First-principles data

Calculations on the Si–Fe complex (SiGa–FeGa) in monoclinic gallium(III) oxide (charge +1, spin 5/2, on the Ga site with 4 O at a mean 1.84 Å and the Ga site with 6 O at a mean 2.00 Å, about Cs symmetry, nucleus: O with 3 Ga at 1.87 to 2.09 Å and 1 Fe at 2.12 Å, 2.12 Å from the atom with the most spin, mean of 2 alike) with r2SCAN on HSE06 geometries yield an eQV_zz/h at the ¹⁷O nucleus of -2.45 MHz and a net spin within the atom's Voronoi cell of 0.080 electrons.
Calculations on HfS2 (P-3m1) with V on 11.1% of the Hf sites (1.7×10²¹ cm⁻³) (bulk layered crystal, periodic array of neutral dopants, at the undoped r2SCAN+rVV10 lattice, no spin-orbit coupling) with TASK on r2SCAN+rVV10 geometries (remark: not checked against measurements) yield a shift due to doping of the lowest-lying minority-spin state of the split conduction band minimum (CBM) of -0.166 eV, a weight of the conduction band minimum (CBM) state in its lowest split level, minority spin of 59 %, a ΔE on doping, 2nd-lowest split CBM level (minority spin) of 0.200 eV, a 2nd-lowest E_c sublevel spectral weight (minority spin) of 28 %, a minority-spin ΔE_CB of the third-lowest split conduction band edge level on doping of 0.465 eV and a w_3 of the split conduction band minimum (minority spin) of 10 %.